compound & space group & case & method & remark & result \\
\hline
Ga$_3$O$_3$(PO$_4$) & R3m & Sm at the Ga position (Sm$_\text{Ga}$) & r2SCAN with HSE06 band edges & further charges may be stable; 4f levels left out & (+1/0) donor level above the valence band 1.48 eV; (+1/0) donor level below the conduction band 3.96 eV \\
cubic boron phosphide & - & P vacancy (V$_\text{P}$), under the most favorable growth conditions for the defect & r2SCAN with HSE06 band edges & further charges may be stable & defect formation energy at the valence band maximum (q = +1) 4.03 eV; defect formation energy at the valence band maximum (q = 0) 5.00 eV; defect formation energy at the valence band maximum (q = -1) 5.79 eV; defect formation energy at the valence band maximum (q = -2) 7.29 eV; defect formation energy at the valence band maximum (q = -3) 9.67 eV \\
indium(III) selenide & P$\bar{3}$m1 & - & r2SCAN+rVV10 & - & In–Se nearest-neighbor distance 2.64 Å \\
β-silicon nitride & - & interstitial Ga (Ga$_\text{i}$) diffusion, 1+ charge state & RPA+ on r2SCAN's orbitals & In this method r2SCAN's two structures are level within 0.03 eV, so they probably aren't its own minimum and saddle, and its own barrier may be higher; this method missed its lab check & E$_m$ along [0 0 1] 0.03 eV \\
Ag2ZnGeTe4 & I-4 & (110) surface, ending in AgGeTe2 over Te, from the bulk band edges & HSE06 & - & CBM depth below vacuum 4.0 eV \\
BaAuSn$_3$ & I4mm & (001) surface, outermost layer Au, subsurface 2 Sn & r²SCAN & - & vacuum work function 4.5 eV \\
Sr$_2$NiPt$_3$Al$_4$ & P$\bar{4}$m2 & (100) surface, outermost layer SrNiPtAl$_2$, subsurface SrPt$_2$Al$_2$ & r²SCAN & - & vacuum work function 3.6 eV \\
C$_{16}$H$_{17}$CuNO$_4$S & P$\bar{1}$ & - & r2SCAN+rVV10 & - & net magnetization 0.0 Bohr magnetons per atom \\
Hf$_3$GeO$_8$ & I$\bar{4}$2m & vanadium at the Hf position, 4d site at (0, 0.5, 0.25) & HSE06 & - & (+1/0) donor level above the valence band 2.02 eV; (+1/0) donor level below the conduction band 4.36 eV; (0/-1) acceptor level above the valence band 2.74 eV; (0/-1) acceptor level below the conduction band 3.64 eV; (-1/-2) double acceptor level above the valence band 4.91 eV; (-1/-2) double acceptor level below the conduction band 1.48 eV \\
Cs$_3$Al$_2$Sb$_3$ & P2$_1$/m & O at the Sb position (O$_\text{Sb}$), on the 2e position, fractional coordinates 0.68, 0.25, 0.27 & r2SCAN+rVV10 with HSE06 band edges & - & (+1/0) donor level above the valence band 1.21 eV; (+1/0) donor level below the conduction band 0.05 eV \\
SrSc$_2$F$_8$ & C2/m & interstitial Sr (Sr$_\text{i}$) & r2SCAN with HSE06 band edges & further charges may be stable & (+2/+1) double donor level above the valence band 6.96 eV; (+2/+1) double donor level below the conduction band 1.14 eV \\
BaNiGe & Pnma & (101) surface, outermost layer Ba, subsurface BaGe & r²SCAN & - & surface relaxation Δz of the outer Ba atoms (relative to the slab center, outward positive) -0.31 Å \\